Computed values

Bi4S3Te3 (space group C2/m), sheet, 1 layer; LDA; CBM depth below vacuum 5.25 eV
WMoTe4 (space group Pmn21), sheet, 4 layers; r²SCAN+rVV10; electronic density of states at the Fermi level N(E<sub>F</sub>) 0.160 states/eV per atom
ZnCdC<sub>2</sub>O<sub>6</sub> (space group R-3), point defect Ga<sub>C</sub>, 12.5% Ga; WC; calculated max. energy gap near E<sub>F</sub> 2.906 eV; calculated energy separation between the highest filled and lowest empty states 0.000 eV
HfPt<sub>2</sub>Se<sub>5</sub>Te (space group Cm); PET-OMat-S (machine-learned potential) (remark: doubtful: it relaxed to a cell whose proportions differ from the given one's by over 8%; without LO-TO splitting); ω<sub>max</sub>(Γ) 235 cm⁻¹
Zr<sub>3</sub>S<sub>4</sub>Se<sub>2</sub>, point defect V<sub>Se</sub><sup>×</sup> in a sheet, 27-atom cell; HSE06 (remark: doubtful); valence band maximum below the vacuum level 5.13 eV
ZnI2 (space group P-3m1); LDA; highest Γ-point phonon frequency of the simulation cell 173.8 cm⁻¹
(11-20) InGa<sub>2</sub>PAs<sub>2</sub> surface (space group P3m1), 8.1 Å film; r2SCAN; calculated direct gap E<sub>g</sub>,dir 1.700 eV
Co<sub>3</sub>Pt<sub>5</sub>GeSi<sub>7</sub> (space group Pm), point defect Al<sub>Si</sub> (site 5 of 7), 14.3% Al; r2SCAN; DOS within ~0.4 eV of E<sub>F</sub> 0.215 states/eV per atom